| Crystal | Space group | Functional | Calculated bandgap energy [eV] |
|---|---|---|---|
| PbYMn₂Te₈ | No. 51 | r2SCAN+rVV10 | 0.00 |
| ordered CdSb₀.₅As₀.₅ | No. 29 | r2SCAN+rVV10 | 0.23 |